According to r2SCAN, Au2Li5Tl (I4/mmm) has an absorption of a small sphere in water (400 to 700 nm) of 15 μm²/μm³ and an absorption of a small sphere in water (700 to 1350 nm) of 2.8 μm²/μm³.
At the r2SCAN level, Ca3Ir4Sn4 (I-43m) shows a mean Bader basin volume (Ca) of 15.6 Å³, a mean Bader basin volume (Ir) of 26.2 Å³ and a mean Bader basin volume (Sn) of 26.2 Å³.